[r2SCAN on r2SCAN+rVV10 geometries] bare CoSi2(111), ending in a Si-Co-Si trilayer, surface Si atom (bonded to 3 Co and 2 Si, and to O of the adsorbate; level with the adsorbate-free surface's top heavy atom) beside intact adsorbed acetylacetone (enol), coverage 0.91 per nm²: Bader charge of Si (ground state) = 1.21 e, Bader charge of Si (with the core hole, counting its charge) = 0.39 e
[r2SCAN on r2SCAN+rVV10 geometries] bare Si(111), with adatoms and rest atoms (2×2), surface Si atom (bonded to 4 Si; 1.3 Å below the surface's top heavy atom; one of 9 alike) (remark: the real surface's full reconstruction is left out): Bader charge of Si (ground state) = -0.15 e, Bader charge of Si (with the core hole, counting its charge) = -1.21 e
[r2SCAN on r2SCAN+rVV10 geometries] clean (010) face of orthorhombic NiSi (Pnma, shortest axis b), surface Si atom (bonded to 4 Ni and Si, and to O of the adsorbate; level with the adsorbate-free surface's top heavy atom) beside intact adsorbed W(CO)6, coverage 0.89 × 10¹⁴ cm⁻² (remark: the thin slab distorts; the surface is metastable, as it has a lower form; a bond of the surface opens): Bader charge of Si (ground state) = 1.06 e, Bader charge of Si (with the core hole, counting its charge) = 0.33 e
[r²SCAN] quartz (silica) [P3_221], vacancy–S complex (V(Si)–S(O)), in the q = +2 charge state: Bader charge of Si (one atom 3.4 Å from the defect's centre) = 3.23 e, Bader charge of Si (one atom 3.5 Å from the defect's centre) = 3.23 e, Bader charge of Si (one atom 3.9 Å from the defect's centre) = 3.22 e, Bader charge of Si (one atom 4.3 Å from the defect's centre) = 3.23 e, Bader charge of O (one atom 4.6 Å from the defect's centre) = -1.65 e, Bader charge of Si (one atom 4.7 Å from the defect's centre) = 3.23 e
[r2SCAN on r2SCAN+rVV10 geometries] pristine RuAl(110), Si atom (in ClSi; bonded to Cl, and to 2 Ru of the surface) of reacted SiH2Cl2 (split into ClSi (on Ru), 2 × H (on Ru) and Cl (on Al and Ru)), coverage 1.00 × 10¹⁴ cm⁻² (remark: other products may be lower): Bader charge of Si (ground state) = 1.20 e, Bader charge of Si (with the core hole, counting its charge) = 0.23 e, adsorbate's gain of Bader electrons with the core hole (which overstates the charge transfer) = 1.74
[r2SCAN on r2SCAN+rVV10 geometries] amorphous InGaZnO4 with 6.9 OH per nm², Si atom (in SiH2; bonded to 2 H, and to 2 O of the surface) of reacted SiH2I2 (split into SiH2 (on O), I (on Zn) and I (on In)), coverage 0.86 per nm² (remark: one small patch, and a learned potential made the glass; the surface is metastable, as it has a lower form; other products may be lower): Bader charge of Si (ground state) = 2.92 e, Bader charge of Si (with the core hole, counting its charge) = 2.54 e, adsorbate's gain of Bader electrons with the core hole (which overstates the charge transfer) = 0.39
[r²SCAN] sapphire (alumina), Si–C complex (Si(Al)–C(Al)), charge +2, atom: Si with 6 O at 1.78 to 1.86 Å, part of the defect: Bader charge of Si (ground state) = 3.22 e
[r2SCAN on r2SCAN+rVV10 geometries] pristine (0001) facet of β-phase Si3N4, surface Si atom (bonded to 3 N, and to O of the adsorbate; 0.2 Å below the adsorbate-free surface's top heavy atom) beside reacted H2O (split into OH (on Si) and H (on N)), coverage 0.67 × 10¹⁴ cm⁻² (remark: the surface is metastable, as it has a lower form; other products may be lower): Bader charge of Si (ground state) = 3.12 e, Bader charge of Si (with the core hole, counting its charge) = 3.15 e